Calculated properties

At the PBEsol level, wurtzite gallium arsenide in P63mc, hexagonal shows an elastic Debye temperature of 325.9 K. When GaAs (zincblende, F-43m) is measured, the Debye temperature is 344 K (300 K).